First-principles data

At the rSCAN level, neutral Va_Bi (site 2 of 3) in Bi3SbSeTe5 (#8) (periodic cell with 30 atoms) (remark: doubtful: the moment doesn't fit the electron count, so bands are partly filled on this k-mesh) shows a total spin magnetic moment of the cell of 1.236 μB and a maximum local spin moment of 0.146 μB. At the r2SCAN+rVV10 level, Cl substituting for Si (site 1 of 2) in FeSi2 (Cmce) (1 in 16) shows a total spin magnetic moment of the cell of 1 μB and a maximum local spin moment of 0.685 μB. According to DFT-r2SCAN, Sc_Ti in ordered Hf0.5Ti0.5O2 (#30) (1 out of 4) has a total spin magnetic moment of the cell of 1 μB and a maximum local spin moment of 0.193 μB. At the DFT-PBEsol level, Bi_Si in sillimanite (Al2O5Si) (#62) (1 out of 4) shows a total spin magnetic moment of the cell of 1 μB and a maximum local spin moment of 0.331 μB.